- In2Ga2N3As in Cm, no. 8: LAK (remark: doubtful: it includes the strain energy of another functional's geometry) heat of formation -0.04 eV per atom
- W2MoSi6 in C222, no. 21: DFT-PBEsol (remark: doubtful: it includes the strain energy of another functional's geometry) heat of formation -0.42 eV per atom
- SnPtS3Se in Pm, no. 6, nanosheet, 1L nanosheet: DFT (LDA) (remark: doubtful: it includes the strain energy of another functional's geometry) heat of formation -0.44 eV per atom
- Li3AgCl4 in R-3m, no. 166: DFT-PBEsol heat of formation -1.51 eV per atom